First-principles data

At the PET-OMat-S (machine-learned potential) level, Ni3Co4Pt [Pmm2] (-1% equibiaxial strain in (010)) shows a cell volume per atom of 11.4 Å^3/atom.

According to DFT-PBEsol, AlCoTa [P-62m] has a cell volume per atom of 13.9 Å^3/atom.

According to DFT-PBEsol, MoBaSe3 [Pm-3m] has a cell volume per atom of 24.8 Å^3/atom.

At the BLYP level, CdAgY2 [P4/mmm] (+1.2% equibiaxial strain in (001)) shows a cell volume per atom of 26.1 Å^3/atom.